Formula; System; Method; Remark; Result
amorphous indium gallium zinc oxide with an atomic ratio of In:Ga:Zn = 4:2:3; "Zn atom (bonded to 4 O; 2.46 Å from the defect) at interstitial H (charge +1; as a hydroxyl; nearest metals Zn at 2.4 Å, Zn at 2.5 Å, Ga at 2.6 Å, In at 2.7 Å and In at 2.8 Å)"; HSE06 on r2SCAN geometries; "such values missed their lab check; a learned potential made the glass"; zinc-67 quadrupolar coupling C_Q 22.9 MHz
supported Fe_4 cluster on bare TiN(100); most favorable stacked or standing-up configuration; r2SCAN+rVV10; the heaped form may be barely stable, or a saddle; "minimum Fe–Fe distance within the cluster 2.26 Å; shortest interatomic distance to N in the surface 1.83 Å; qB(cluster) -0.13 e; ms of the cluster (Hirshfeld, net) 11.3 μB; cluster adhesion energy referenced to the unrelaxed gas-phase cluster in its supported shape (positive means bound) 4.67 eV"
H-covered Ru(0001) (1 ML, fcc sites); HfCl4 adsorbed, 1.01 nm² slab cell, gas phase at 10 Pa; transition-state theory on optB88-vdW//r2SCAN+rVV10; "not checked against measurements; another reaction may be faster"; lg θeq for molecular adsorption at 250 °C, with no reactions considered -7.8
Y/Ta-codoped HfO2 in the antipolar Pbca phase, 3.12 cation% Y and 3.12 cation% Ta; fully relaxed, single Hf30YTaO64 SQS; r2SCAN+rVV10; not checked against measurements; "shortest axis of the pseudocubic unit cell 4.997 Å; length of the middle pseudocubic axis 5.053 Å; longest edge of the pseudocubic cell 5.223 Å"
tetragonal (P42/nmc) Hf0.5Zr0.5O2 with La on 12.5% of the cation sites and compensating vacancies on 3.12% of the O sites; clamped to the polar phase's (111) plane at -2% biaxial strain, in its own lowest orientation, one quasi-random Hf14Zr14La4O62 cell; DFT-PBEsol; "not checked against measurements; the tetragonal cell is distorted, and is tetragonal only on average"; "shortest axis of the pseudocubic unit cell 5.138 Å; length of the middle pseudocubic axis 5.149 Å; longest edge of the pseudocubic cell 5.156 Å"
a-InGaZnO4 obtained at a quenching rate of 270 K ps⁻¹; "O atom (bonded to 1 In and 2 Ga; to 1 In, 2 Ga and 1 Zn without the defect; 2.73 Å from the defect) at an O vacancy holding one H (charge -1; as H on metal; the missing O was bonded to 2 In and 2 Zn; nearest metals Zn at 1.8 Å, In at 2.1 Å, Zn at 2.1 Å, In at 2.4 Å and Ga at 3.3 Å)"; DFT (r2SCAN); "such values missed their lab check; a learned potential made the glass; it may ionize in a larger cell; metals trap two of the electrons, and in HSE06 such forms are almost never as stable as charge +1"; "C_Q(¹⁷O) 3.73 MHz; asymmetry parameter η of the electric field gradient tensor 0.70"
gaseous Mo(NtBu)2(NH2); name: amidobis(tert-butylimido)molybdenum; ωB97X-D3(BJ); -; zero-point vibrational energy 7.624 eV
amorphous SiO2 film surface with an areal OH density of 4.1/nm²; reaction CF3COOH → O2CCF3* + H* (opening one of the surface's Si-O bonds), 1.45 nm² slab cell, gas phase at 10 Pa; transition-state theory on HSE06-D3(BJ)//r2SCAN+rVV10; "r2SCAN+rVV10 missed its lab check on sticking probabilities; a lower path may exist; one patch of a glass that a learned potential made; the slab has a lower form; with estimated vibrations"; log10 of the rate constant from the adsorbed state in s⁻¹ at 250 °C -2.8
ethylcyclopentadienyl (EtCp) adlayer on Ir(111); supercell area of 1.03 nm²; rev-vdW-DF2; "not checked against measurements; a forced packing, past saturation"; ΔEf per adsorbate at 3.9 nm^-2 vs. CH4(g) and H2(g), mean 5.96 eV
amorphous indium gallium zinc oxide with an atomic ratio of In:Ga:Zn = 1:1:2; "O atom (bonded to 1 In, 1 Ga and 2 Zn; 3.54 Å from the defect) at an O vacancy holding two H (charge +2; as one H on metal and a hydroxyl; the missing O was bonded to 2 In and 2 Zn; nearest metals Zn at 1.8 Å, In at 2.1 Å, In at 2.4 Å, Zn at 3.0 Å and Ga at 3.4 Å)"; HSE06 on r2SCAN geometries; "such values missed their lab check; a learned potential made the glass; the sign means little, as η is near 1"; C_Q(¹⁷O) 3.58 MHz
H-transfer step from adsorbed SiHCl3 to the Mo(111) surface, SiHCl3* → SiCl3* + H*; -; rev-vdW-DF2; not checked against measurements; reaction energy for separately adsorbed reactants and products -2.46 eV
monoclinic hafnium(IV) oxide; N_O-Ti_Hf pair, minimum-energy configuration at every charge state; DFT (r2SCAN); "the supercell may bias an open shell's anisotropy; not checked against measurements"; "lowest diagonal component of the elastic dipole tensor in its principal axes, for charge state +2 and a Fermi level at the valence band edge (positive if it swells the crystal) -6.4 eV; middle of the three eigenvalues of the elastic dipole P, charge state q = +2, Fermi level pinned at the VBM, P > 0 for expansion -3.2 eV; most positive principal value of the elastic dipole tensor for charge state +2, Fermi level pinned at the VBM (positive for an expansive defect) 1.3 eV"